Task: estimate the DFT-PBE result for a nanosheet of In2Ga2Te2SeS.
Answer: avg. NN distance rNN 2.548 Å, thickness d from the bottommost to the topmost atom 5.470 Å, cell parameter a 4.064 Å, lattice parameter b 7.006 Å, average distance from In to its 4 nearest neighbors 2.721 Å and average distance from Ga to its 4 nearest neighbors 2.598 Å

Task: estimate the PBE+D3(BJ) result for a nanosheet of Janus PtSSe [P3m1, #156] (2 ML).
Answer: avg. NN distance rNN 2.448 Å, thickness d from the bottommost to the topmost atom 7.413 Å and average layer-to-layer distance 4.859 Å

Q: What does DFT-PBE give for the (11-20) surface of GaInAsSb [R3m] (6.6 Å film)?
A: The avg. NN distance rNN is 2.612 Å, the slab thickness between the outermost nuclei is 5.250 Å and the shortest interatomic distance d_min is 2.509 Å.

Task: estimate the DFT (LDA) result for the (0001) surface of α-quartz GeO2 [P3121, #152] (5.6 Å thick) (remark: doubtful).
Answer: avg. NN distance rNN 1.694 Å, slab thickness between the outermost nuclei 4.495 Å and shortest interatomic distance d_min 1.629 Å

Task: estimate the DFT-PBE result for the (010) surface of orthorhombic TaW [Cmmm, #65] (6.9 Å thick).
Answer: avg. NN distance rNN 2.758 Å, slab thickness between the outermost nuclei 4.674 Å and shortest interatomic distance d_min 2.723 Å

Q: What does PBE+D3(BJ) give for a nanosheet of monoclinic HfTaSe4 [P2/m, #10] (1L)?
A: The avg. NN distance rNN is 2.620 Å, the thickness d from the bottommost to the topmost atom is 3.282 Å, the cell parameter a is 3.579 Å and the lattice parameter b is 6.218 Å.

Q: What does DFT-PBE give for the (100) surface of monoclinic Sc5InN6 [C2/m, #12] (9.6 Å thick)?
A: The avg. NN distance rNN is 2.138 Å, the slab thickness between the outermost nuclei is 8.126 Å and the shortest interatomic distance d_min is 2.108 Å.

Task: estimate the DFT-PBEsol result for the (001) surface of orthorhombic LaScO3 (5.6 Å thick).
Answer: avg. NN distance rNN 2.088 Å, slab thickness between the outermost nuclei 4.560 Å and shortest interatomic distance d_min 1.975 Å

Q: What does DFT-PBE give for the (010) surface of AuAl [P21/m] (3.5 Å film)?
A: The avg. NN distance rNN is 2.480 Å, the slab thickness between the outermost nuclei is 1.512 Å and the shortest interatomic distance d_min is 2.480 Å.

Q: What does DFT-PBE give for the (11-20) surface of LaY4N5 [R-3m] (5.3 Å film)?
A: The avg. NN distance rNN is 2.342 Å, the slab thickness between the outermost nuclei is 3.575 Å and the shortest interatomic distance d_min is 2.234 Å.

Q: What does rev-vdW-DF2 give for a sheet of PbBr2 [P63mc] (4 layers)?
A: The avg. NN distance rNN is 3.058 Å, the thickness d from the bottommost to the topmost atom is 22.35 Å and the average layer-to-layer distance is 6.319 Å.

Task: estimate the DFT-PBE result for the (11-20) surface of rhombohedral BaZrO2 [R3m, #160] (5.6 Å thick).
Answer: avg. NN distance rNN 2.091 Å, slab thickness between the outermost nuclei 5.470 Å and shortest interatomic distance d_min 1.888 Å

Q: What does PBE+D3(BJ) give for a nanosheet of ε-GaSe (3 ML)?
A: The avg. NN distance rNN is 2.468 Å, the thickness d from the bottommost to the topmost atom is 20.71 Å and the average layer-to-layer distance is 7.943 Å.

Task: estimate the DFT-PBEsol result for the (100) surface of orthorhombic Ag3Sn (9.5 Å thick).
Answer: avg. NN distance rNN 2.901 Å, slab thickness between the outermost nuclei 7.296 Å and shortest interatomic distance d_min 2.882 Å

Q: What does DFT-PBE give for a nanosheet of Al2SeS?
A: The avg. NN distance rNN is 2.377 Å, the thickness d from the bottommost to the topmost atom is 5.053 Å, the cell parameter a is 3.679 Å and the average distance from Al to its 4 nearest neighbors is 2.449 Å.

Task: estimate the DFT-PBE result for the (11-20) surface of rhombohedral In2CTe [R3m, #160] (8.0 Å thick).
Answer: avg. NN distance rNN 2.352 Å, slab thickness between the outermost nuclei 6.988 Å and shortest interatomic distance d_min 2.142 Å

Q: What does DFT-PBE give for the (100) surface of Cd3STe2 [I-4m2] (4.5 Å film)?
A: The avg. NN distance rNN is 2.644 Å, the slab thickness between the outermost nuclei is 3.711 Å and the shortest interatomic distance d_min is 2.472 Å.

Q: What does DFT-PBEsol give for a slab model of the (0001) surface of Bi (roughly 8 Å in thickness, outermost Bi sites occupied by Sn)?
A: The avg. NN distance rNN is 2.954 Å, the thickness d from the bottommost to the topmost atom is 5.281 Å and the minimum distance d_min from a substitution site to any atom in the rest of the slab is 2.954 Å.

Task: estimate the DFT-PBE result for a slab model of the (100) surface of VO2 (roughly 9 Å in thickness, outermost O sites occupied by S).
Answer: avg. NN distance rNN 1.923 Å, thickness d from the bottommost to the topmost atom 9.985 Å and minimum distance d_min from a substitution site to any atom in the rest of the slab 2.268 Å

Task: estimate the DFT-PBEsol result for the (0001) surface of corundum-type In2O3 [R-3c, #167] (9.7 Å thick).
Answer: avg. NN distance rNN 2.078 Å, slab thickness between the outermost nuclei 7.359 Å and shortest interatomic distance d_min 1.989 Å

Task: estimate the DFT-PBEsol result for the (100) surface of orthorhombic PtNiGe [Pmmn, #59] (5.6 Å thick).
Answer: avg. NN distance rNN 2.346 Å, slab thickness between the outermost nuclei 4.382 Å and shortest interatomic distance d_min 2.267 Å

Q: What does DFT-PBE give for the (110) surface of cubic K2SiF6 [Fm-3m, #225] (11.7 Å thick)?
A: The avg. NN distance rNN is 1.971 Å, the slab thickness between the outermost nuclei is 11.01 Å and the shortest interatomic distance d_min is 1.706 Å.

Task: estimate the DFT-PBEsol result for the (001) surface of NiB [Cmcm] (8.9 Å film).
Answer: avg. NN distance rNN 1.927 Å, slab thickness between the outermost nuclei 7.327 Å and shortest interatomic distance d_min 1.786 Å

Task: estimate the DFT (r2SCAN) result for the (100) surface of tetragonal Na3BiO4 [I-42m, #121] (10.5 Å thick).
Answer: avg. NN distance rNN 2.084 Å, slab thickness between the outermost nuclei 9.642 Å and shortest interatomic distance d_min 1.979 Å